Computed values

With LDA, we obtain for NaAgSe (No. 129) ((001) in-plane biaxial strain of +0.75%) (remark: without LO-TO splitting) a top optical phonon of 182 cm⁻¹.